We ran MACE-MPA-0+D3(BJ) (machine-learned potential) on PbSiAs$_{2}$ (R3m) (-1.5% (0001) biaxial strain) and found that its softest optical mode frequency at q = 0 (negative if unstable) is -30.33 cm^-1. We ran MS2 on ZnPtP$_{2}$ (zinc platinum phosphide) (R3m) and found that its electronic DOS in a window of about ±0.2 eV centered on the Fermi energy is 0.427 states/eV per atom and its mean Fermi speed is 6.541 10⁵ m/s. We ran GGA-PBE on In$_{4}$P$_{3}$N (P$\bar{4}$3m) (+1.6% equibiaxial strain in (001), other strain components zero) and found that its mean nearest-neighbor separation is 2.407 Å, its minimum first-shell distance around In is 2.300 Å and its longest In–neighbour distance in the first coordination sphere is 2.586 Å. We ran GGA-PBEsol on anatase HfO$_{2}$ (I4$_{1}$/amd) (remark: doubtful: it includes the strain energy of another functional's geometry) and found that its energy difference ΔE with respect to the fluorite structure is -4.75 meV/atom. We ran GGA-PBEsol on BaSrO2 (R-3m) (R-3m order) and found that its calculated electronic band gap is 2.44 eV. We ran GGA-PBE on Y$_{4}$CdAs$_{4}$S (R3m) and found that its mean atomic volume is 32.6 Å^3/atom. When Cu3In (P-3m1) (at 2 GPa) is calculated with LDA, the calculated electronic band gap is 0.00 eV. When Ru$_{11}$Rh intermetallic (Amm2) (+2.4% (010) biaxial strain) is calculated with GFN1-xTB (tight binding), the mean atomic volume is 14.6 Å^3/atom. We ran optB88-vdW on Al6PAs3Sb2 (P3m1) (at 2 GPa) and found that its electron band mass is 0.16 m0. When W2Co3Ni3 (Pmmm) is calculated with PET-OMat-S (machine-learned potential), the softest optical mode frequency at q = 0 (negative if unstable) is 114.5 cm^-1. When IrCuAl$_{2}$ intermetallic (P4mm) is calculated with GGA-PBEsol, the ΔH$_{f}$ is -0.41 eV/atom. When Pr$_{2}$Cr$_{15}$Pb$_{2}$C$_{3}$ (praseodymium chromium lead carbide) (R$\bar{3}$m) is calculated with GGA-PBE, the a-axis length is 9.032 Å and the c lattice constant is 12.84 Å.